Calculated properties

crystal  space group  functional  remark  K/G  longitudinal speed of sound [km s⁻¹]  transverse acoustic velocity [km s⁻¹]  average sound speed v_avg [km s⁻¹]  Debye temperature θD [K]  minimum lattice thermal conductivity κ_min [W/mK]
K2 Mn1 O7 V2  P-42_1m, no. 113  r2SCAN+U  -  2.35  4.67  2.43  2.72  315  0.80
Ge4 Se5 Sn1  C2/m, no. 12  DFT-r2SCAN  -  1.34  4.42  2.71  2.99  312  0.67
Nb2 Ta6 Ti1  P-3m1, no. 164  DFT-r2SCAN  metallic, and in good metals electrons carry most of the heat  3.72  4.30  1.92  2.16  246  0.66
Ca2Pt2In3  C2/m  DFT-r2SCAN  metallic, and in good metals electrons carry most of the heat  2.23  3.80  2.01  2.25  236  0.54
La2Y3  R-3m  DFT-r2SCAN  metallic, and in good metals electrons carry most of the heat  1.44  3.43  2.06  2.28  208  0.39
Ag6 Mg1 Sn1  P4/mmm, no. 123  DFT-r2SCAN  metallic, and in good metals electrons carry most of the heat  3.91  3.63  1.59  1.79  203  0.55
Ru2 Sc3 Si4  C2/m, no. 12  DFT-r2SCAN  metallic, and in good metals electrons carry most of the heat  1.82  6.82  3.84  4.28  500  1.2
Ge4 Mg1 O12 V2  P1, no. 1  r2SCAN+U  -  2.40  6.20  3.21  3.59  467  1.3
Ba2 Cl1 Cs1 S4 Sn1  P2_1/c, no. 14  r2SCAN+rVV10  -  2.28  3.56  1.88  2.10  199  0.42
Ag2 Cd1 Se2 Si1 Te2  C2, no. 5  r2SCAN+rVV10  -  3.31  3.34  1.55  1.74  171  0.39
Cs2 F6 K1 Mn1  I4/mmm, no. 139  r2SCAN+U  -  2.11  3.86  2.08  2.32  262  0.64
Bi1 Ca1 Fe1 La1 O6  Pc, no. 7  r2SCAN+U  -  2.47  5.84  3.00  3.36  421  1.2
BaRhZn2In  P4/mmm  DFT-r2SCAN  metallic, and in good metals electrons carry most of the heat  2.37  3.96  2.06  2.31  236  0.53
Au2 Ca2 In1  P4/mbm, no. 127  DFT-r2SCAN  metallic, and in good metals electrons carry most of the heat  2.88  3.21  1.56  1.76  180  0.42
Hf1 Mn1 W1  Imma, no. 74  DFT-r2SCAN  metallic, and in good metals electrons carry most of the heat  2.09  4.63  2.50  2.79  327  0.83
Nb1 Se4 Ti1  C2/m, no. 12  r2SCAN+rVV10  metallic, and in good metals electrons carry most of the heat  1.43  3.71  2.23  2.47  262  0.58